According to HSE06 hybrid DFT, LiBePO4 in I-4 has a theoretical band gap of 8.63 eV.

At the HSE06 hybrid DFT level, Ba2MnTe3 in Cmcm shows a theoretical band gap of 2.10 eV.